We ran r²SCAN+rVV10 on a C atom (in C6H17N3Zr; bonded to 3 H and N; one of 5 alike) of the adsorbed product of the step O-Zr(NMe2)3* + O → O-Zr(NMe2)2(NMeCH2)* + OH (earlier: Zr(NMe2)4 binds at O-H and loses NMe2 as HNMe2) on α-cristobalite SiO2(101) with 4.9 single silanols per nm² (coverage 0.61 per nm²) (remark: the product may have lower forms) and found that its bond length C-H is 1.10 Å, its bond length C-N is 1.45 Å and its height above the adsorbate-free surface's top heavy atom is 2.1 Å.
When a C atom (bonded to 3 H and C; one of 2 alike) of intact adsorbed AlMe2(OiPr) on β-Si<sub>3</sub>N<sub>4</sub>(0001) (6.0 OH/nm², 6.0 NH/nm²) (surface coverage 0.67 nm⁻²) is calculated with r²SCAN+rVV10 (remark: the surface is metastable, as it has a lower form), the bond length C-H is 1.09 Å, the bond length C-C is 1.52 Å and the height above the adsorbate-free surface's top heavy atom is 2.2 Å.